Calculated properties

| Crystal | Symmetry | Case | Functional | Remark | Result | observed |
|---|---|---|---|---|---|---|
| copper gallium oxide (CuGa5O8) | F-43m | - | r2SCAN meta-GGA | - | density of states within about 0.4 eV of the Fermi level 0.432 states/eV per atom; spin polarisation near the Fermi level -20.34 %; largest spin moment on one atom 0.102 μB | - |
| TaRh2Ru intermetallic | P4/mmm | fixed TaRh2Ni cell | r2SCAN meta-GGA | - | resistivity times mean free path, ρλ (in the basal plane) 7.509 10⁻¹⁶ Ω m²; resistivity times mean free path, ρλ (along c) 6.084 10⁻¹⁶ Ω m² | - |
| potassium silver selenide (KAgSe) | P63/mmc | - | r2SCAN meta-GGA | - | formation energy -0.82 eV per atom | - |
| NiAuPb2 | P-3m1 | -2.4% biaxial strain in the (10-10) plane | PET-MAD-S 1.6 (machine-learned potential) | - | energy relative to the unstrained cell 8.786 meV/atom; mean in-plane stress, positive in tension -2.772 GPa | - |
| Heusler AlCu2Ti | - | (001) in-plane biaxial strain of +1.6% | PET-OMat-S (machine-learned potential) | without LO-TO splitting | highest zone-center phonon 292 cm⁻¹ | - |
| In4NP3 | P3m1 | - | PET-MAD-S 1.6 (machine-learned potential) | - | lowest optical phonon at the zone centre (negative if imaginary) 43.40 cm⁻¹ | - |
| AuAgY2Sr2Se6 | Amm2 | - | HSE06 hybrid DFT | - | volume 25.6 Å³ per atom | - |
| CaCd2Al2Se6 | P1 | - | r2SCAN meta-GGA | - | formation energy -1.07 eV per atom | - |
| HfSiGe2O8 | Cmmm | fixed HfTiGe2O8 cell | DFT (PBEsol) | - | theoretical smallest direct gap 1.665 eV | - |
| GaInPAs | Pm | - | r2SCAN meta-GGA | - | lowest optical phonon at the zone centre (negative if imaginary) 50.49 cm⁻¹ | - |
| cesium lanthanum telluride (CsLaTe2) | R-3m | - | PET-MAD-S 1.6 (machine-learned potential) | - | lowest optical phonon at the zone centre (negative if imaginary) 53.31 cm⁻¹; mean lattice thermal conductivity at 300 K 1.507 W/(m K); lattice thermal conductivity across the c axis at 300 K 1.601 W/(m K); lattice thermal conductivity along the c axis at 300 K 1.319 W/(m K); mean lattice thermal conductivity at 300 K with a single isotope of each element 1.513 W/(m K) | - |
| sodium titanium chromium sulfide (Na2TiCrS4) | P2/m | - | r2SCAN meta-GGA | - | formation energy -1.43 eV per atom | - |
| LaCaAuAg | F-43m | - | PET-OMat-S (machine-learned potential) | without LO-TO splitting | highest zone-center phonon 164 cm⁻¹ | - |
| AuLa2LiO2Te2 | P-4m2 | biaxially strained by +1.5% in the (001) plane, cell otherwise fixed | HSE06 hybrid DFT | - | theoretical smallest direct gap 2.139 eV; energy relative to the unstrained cell 4.683 meV/atom; mean in-plane stress, positive in tension 2.408 GPa | - |
| HgCu2SiSe4 | I-42m | - | GAM | - | volume 24.8 Å³ per atom | - |
| CsGeF3 | P21/m | - | MGGAC | doubtful | electron effective mass 2.53 electron masses | - |
| VZn7 intermetallic | Fm-3m | - | r2SCAN meta-GGA | - | density 7.577 g/cm³; mean distance to the nearest neighbour 2.701 Å; lattice constant a 7.640 Å; mean distance from the V site to its 12 nearest neighbours 2.701 Å | - |
| AlGaAsSb | Pmc21 | (100) in-plane biaxial strain of +1% | PBEsol+D3(BJ) | - | volume 25.4 Å³ per atom | - |
| Na3F2Cl | P-3m1 | - | DFT (PBEsol) | - | elastic constant C33 61.66 GPa; elastic constant C44 26.77 GPa; Poisson's ratio (Hill average) 0.248; longitudinal speed of sound in a polycrystal 5.170 km/s; transverse speed of sound in a polycrystal 2.992 km/s; elastic Debye temperature 397.9 K | - |
| LaY3 intermetallic | P-6m2 | - | DFT (PBEsol) | - | resistivity times mean free path, ρλ (mean over directions) 13.82 10⁻¹⁶ Ω m²; resistivity times mean free path, ρλ (in the basal plane) 15.93 10⁻¹⁶ Ω m²; resistivity times mean free path, ρλ (along c) 10.93 10⁻¹⁶ Ω m²; Poisson's ratio (Hill average) 0.275; longitudinal speed of sound in a polycrystal 3.470 km/s; transverse speed of sound in a polycrystal 1.932 km/s | - |
| Ba3NP | P63/mmc | - | DFT (PBEsol) | without LO-TO splitting | highest zone-center phonon 470 cm⁻¹ | - |
| Pd6CuAg2Zn3 intermetallic | P-1 | - | r2SCAN meta-GGA | - | density of states within about 0.4 eV of the Fermi level 0.406 states/eV per atom; highest zone-centre vibration of the computed cell 230.2 cm⁻¹; energy of mixing from Pd2CuZn and Pd2AgZn in the C2/m structure 6.883 meV/atom | - |
| manganese gallium germanide (MnGaGe) | P4/nmm | (100) in-plane biaxial strain of -2.4% | r2SCAN meta-GGA | - | lattice constant c 5.754 Å; density 7.148 g/cm³; mean distance to the nearest neighbour 2.473 Å; shortest distance from Ga to its first shell of neighbours 2.440 Å; longest distance from Ga to its first shell of neighbours 2.825 Å; strain normal to the (100) plane 1.331 % | unstrained MnGaGe (Cu2Sb type, P4/nmm): a = 3.963, c = 5.895 Å |
| Ag2Ni3In intermetallic | R-3m | - | PET-OMat-S (machine-learned potential) | - | formation energy 0.11 eV per atom | - |
| CsHS | P21/m | - | r2SCAN meta-GGA | - | volume 31.1 Å³ per atom | - |
| ZnHg2MgTe3S | Cm | - | DFT (PBEsol) | - | shear modulus (Hill average) 15.83 GPa; Young's modulus (Hill average) 42.57 GPa; highest zone-centre vibration of the computed cell 318.8 cm⁻¹; energy of mixing from MgHg2ZnS4 and MgHg2ZnTe4 in the I-42m structure 15.46 meV/atom; Poisson's ratio (Hill average) 0.345; longitudinal speed of sound in a polycrystal 3.255 km/s | - |
| SiGeS2Se2 | P1 | - | HSE06 hybrid DFT | - | theoretical band gap 2.95 eV | - |
| Zr2GaBi3 intermetallic | P-4m2 | - | AM05 | - | density of states within about 0.2 eV of the Fermi level 0.460 states/eV per atom | - |
| cesium mercury bismuth fluoride (CsHgBiF6) | P312 | - | PET-MAD-S 1.6 (machine-learned potential) | - | volume 23.4 Å³ per atom | - |
| Sc2InY3N6 | P-3m1 | - | DFT (PBEsol) | doubtful | mean electronic relative permittivity 11.16; mean lattice thermal conductivity at 300 K 9.387 W/(m K); lattice thermal conductivity across the c axis at 300 K 10.47 W/(m K); lattice thermal conductivity along the c axis at 300 K 7.217 W/(m K); mean lattice thermal conductivity at 300 K with a single isotope of each element 9.390 W/(m K); long-wavelength refractive index (mean over directions) 3.341 | - |
| Lu2TeS | R3m | - | PET-MAD-S 1.6 (machine-learned potential) | - | volume 23.1 Å³ per atom | - |
| VZr2Se3Te3 | P3m1 | - | PBEsol+DMFT | - | largest lasting moment of a d shell in the paramagnet 1.415 μB; largest instantaneous moment of a d shell 2.267 μB; mass enhancement of the quasiparticles 2.284 | - |